the Gd$_{3}$AlO (100) surface [Pm-3m, no. 221] was studied in r²SCAN, where its surface energy σ equals 1.06 J/m2.

Within PBEsol, the Sr$_{5}$Hg$_{2}$ (111) surface [C2/c, no. 15] is found to have a surface energy σ of 0.46 J/m2.

the NbNi$_{5}$Cu$_{2}$ (116) surface [I4/mmm, no. 139] (nonmagnetic calculation) was studied in r²SCAN, where its surface energy σ equals 2.25 J/m2.

The (10-10) surface of YCdPb [P-62m] was studied in r²SCAN, where its surface energy σ equals 0.62 J/m2.